{"compound": "WMoS2Se2", "space_group": "Pm", "system": "sheet, 1 layer", "method": "GLLB-SC", "hole mass (harmonic mean over directions) [m_e]": 0.494}
{"compound": "ordered Hf0.75Zr0.25O2", "space_group": "No. 71", "method": "DFT-PBE", "hole mass (harmonic mean over directions) [m_e]": 2.012, "shear modulus (Hill average) [GPa]": 101.0, "Young's modulus (Hill average) [GPa]": 260.9, "Poisson's ratio (Hill average)": 0.292, "longitudinal speed of sound in a polycrystal [km/s]": 6.485}
{"compound": "ordered HgSbSe2.5S0.5", "system": "2D form", "method": "GLLB-SC", "hole mass (harmonic mean over directions) [m_e]": 0.321}
{"compound": "BiGeInTe4", "space_group": "No. 160", "method": "DFT-r2SCAN", "remark": "doubtful: the gap is so narrow that the bands may be inverted", "hole mass (harmonic mean over directions) [m_e]": 0.242}
{"compound": "α-GeSe", "system": "2D form, 2L", "method": "rev-vdW-DF2", "remark": "doubtful", "hole mass (harmonic mean over directions) [m_e]": 0.218}
{"compound": "PbGe3Se4", "system": "sheet", "method": "DFT-PBE", "hole mass (harmonic mean over directions) [m_e]": 0.262, "energy of mixing from GeSe and PbSe as such sheets [meV/atom]": 15.41}
{"compound": "HfSSe", "space_group": "No. 12", "method": "DFT (LDA)", "hole mass (harmonic mean over directions) [m_e]": 0.309}
{"compound": "ordered Hf0.2Zr0.8O2", "space_group": "No. 87", "method": "DFT-r2SCAN", "remark": "doubtful", "hole mass (harmonic mean over directions) [m_e]": 0.711}
{"compound": "ordered Sn0.5Si0.25Ge0.25O2", "space_group": "No. 71", "method": "SCAN", "hole mass (harmonic mean over directions) [m_e]": 1.363}
{"compound": "Ge2N4Sn", "space_group": "No. 11", "method": "DFT-PBE", "remark": "doubtful", "hole mass (harmonic mean over directions) [m_e]": 6.512}
{"compound": "AsO8SbTa2", "space_group": "No. 1", "method": "DFT-PBEsol", "hole mass (harmonic mean over directions) [m_e]": 1.110, "shear modulus (Hill average) [GPa]": 51.55, "Young's modulus (Hill average) [GPa]": 127.2, "highest zone-centre vibration of the computed cell [cm⁻¹]": 804.1, "energy of mixing from AsTaO4 and SbTaO4 in the Pc structure [meV/atom]": 3.207, "Poisson's ratio (Hill average)": 0.234}
{"compound": "Sb3GaSeS3Te2", "space_group": "Cm", "method": "rev-vdW-DF2", "remark": "doubtful: the gap is so narrow that the bands may be inverted", "hole mass (harmonic mean over directions) [m_e]": 0.428}
{"compound": "BiNaO6Sn2", "space_group": "No. 146", "method": "DFT-PBEsol", "hole mass (harmonic mean over directions) [m_e]": 1.702, "shear modulus (Hill average) [GPa]": 63.70, "Young's modulus (Hill average) [GPa]": 163.4, "elastic constant C11 [GPa]": 230.6, "elastic constant C12 [GPa]": 108.5, "elastic constant C13 [GPa]": 73.92}
{"compound": "ordered In0.4Ga0.4Al0.2P", "space_group": "No. 8", "method": "DFT-PBEsol", "hole mass (harmonic mean over directions) [m_e]": 0.216}
{"compound": "TiZrO4", "space_group": "P21/c", "method": "DFT-PBEsol", "hole mass (harmonic mean over directions) [m_e]": 2.704, "highest zone-centre vibration of the computed cell [cm⁻¹]": 782.3}
{"compound": "ZnLa2O4", "space_group": "I4/mmm", "method": "PBE+D3(BJ)", "remark": "doubtful", "hole mass (harmonic mean over directions) [m_e]": 0.673}
{"compound": "Hf2O8SnZr", "space_group": "No. 121", "method": "DFT-PBEsol", "hole mass (harmonic mean over directions) [m_e]": 1.557}
{"compound": "Hf2Se3S", "space_group": "P-3m1", "method": "LAK", "hole mass (harmonic mean over directions) [m_e]": 0.482}
{"compound": "ordered In0.8Al0.2P0.8As0.2", "space_group": "No. 8", "method": "DFT-r2SCAN", "hole mass (harmonic mean over directions) [m_e]": 0.205}
{"compound": "ordered Sn0.5Ge0.5Se0.5Te0.5", "space_group": "No. 160", "method": "r²SCAN+rVV10", "remark": "doubtful", "hole mass (harmonic mean over directions) [m_e]": 0.186}
{"compound": "Zr2Rh2BiSb", "space_group": "R3m", "method": "r²SCAN+rVV10", "hole mass (harmonic mean over directions) [m_e]": 0.371}
{"compound": "SSeW", "space_group": "No. 164", "system": "2D form, 3L", "method": "DFT (LDA)", "hole mass (harmonic mean over directions) [m_e]": 0.688}
{"compound": "normal spinel In2MgO4", "method": "DFT-r2SCAN", "remark": "doubtful", "hole mass (harmonic mean over directions) [m_e]": 1.453}
{"compound": "GeSiS3O", "space_group": "P1", "method": "DFT-PBEsol", "hole mass (harmonic mean over directions) [m_e]": 1.289, "energy of mixing from GeSiO4 and GeSiS4 in the I-4 structure [meV/atom]": 47.26}
{"compound": "BiLi9Sb2", "space_group": "No. 71", "method": "DFT-PBE", "hole mass (harmonic mean over directions) [m_e]": 0.241, "energy of mixing from Li3Sb and Li3Bi in the Fm-3m structure [meV/atom]": 1.112}
{"compound": "2H-Te2W", "space_group": "No. 194", "system": "2D form, 4L", "method": "rev-vdW-DF2", "remark": "doubtful", "hole mass (harmonic mean over directions) [m_e]": 0.419}
{"compound": "Ga3LiNa2S3Se3", "space_group": "No. 157", "method": "r²SCAN+D4", "remark": "doubtful", "hole mass (harmonic mean over directions) [m_e]": 0.579}
{"compound": "MoSeTe", "system": "2D form", "method": "DFT-r2SCAN", "hole mass (harmonic mean over directions) [m_e]": 0.613}
{"compound": "ordered GaSc0.5Al1.5BN4", "space_group": "No. 8", "method": "DFT-PBE", "remark": "doubtful", "hole mass (harmonic mean over directions) [m_e]": 4.481}
{"compound": "Ga2InSe3", "space_group": "No. 8", "method": "r²SCAN+D3(BJ)", "hole mass (harmonic mean over directions) [m_e]": 0.274}
{"compound": "AlGa2Li3S6", "space_group": "No. 5", "method": "r²SCAN+D3(BJ)-ATM", "hole mass (harmonic mean over directions) [m_e]": 0.519}
{"compound": "ordered Mg0.5Cd0.5SnO3", "space_group": "No. 146", "method": "DFT (LDA)", "hole mass (harmonic mean over directions) [m_e]": 2.044, "energy of mixing from CdSnO3 and MgSnO3 in the R-3 structure [meV/atom]": 5.983}